Calculated properties

- orthorhombic CdVO3 (100) surface (Pnma, orthorhombic), 7.1 Å film: PBEsol+SOC (remark: doubtful: it includes the strain energy of another functional's geometry) surface energy 0.6 J/m^2